Computed values

At the PBE+U level, Eu4Pd8Cu4C [P4/mmm] shows a unit cell dimension a of 4.306 Å and a lattice constant c of 16.25 Å.

According to PBEsol, Co$_{2}$PtNi [Cmmm] ([001] axis strained uniaxially by -0.75%) has a unit cell dimension a of 5.048 Å, a b-axis lattice constant of 7.256 Å, a lattice constant c of 2.561 Å, a density of 13.16 g/cm3, a mean distance to the closest neighbouring atom of 2.524 Å and a shortest Ni–neighbor distance in the first coordination shell of 2.524 Å.